DFT results

crystal  system  theory  remark  ¹⁷O quadrupole coupling constant (C_Q) [MHz]
amorphous InGaZnO4 of low density (4.75 g/cm³)  O atom (bonded to 3 In and 1 Ga; 3.91 Å from the defect) at interstitial H (charge -1; as a hydroxyl; nearest metals Ga at 2.4 Å, Zn at 2.6 Å, In at 2.8 Å, Zn at 3.3 Å and Zn at 3.4 Å)  LAK on r2SCAN geometries  such values missed their lab check; a learned potential made the glass; metals trap two of the electrons, and in HSE06 such forms are almost never as stable as charge +1; includes a lasting rearrangement of the glass  -3.87